RuAgO4 (P-1), (010) surface, 14.4 Å film; DFT (PBEsol); surface energy: 0.3 J m-2
Au8Ag3In2 (Cmmm), (110) surface, 7.0 Å film; DFT (PBEsol); surface energy: 0.9 J m-2
(100) orthorhombic ordered In$_{0.2}$Ga$_{0.8}$Sb surface (Imm2), 4.4 Å film; r2SCAN meta-GGA; surface energy: 0.4 J m-2
tetragonal RhAg$_{2}$Zn$_{5}$ intermetallic (I4/mmm), (100) surface, 5.9 Å film; HSE06 hybrid DFT (remark: doubtful: it includes the strain energy of another functional's geometry); surface energy: 1.1 J m-2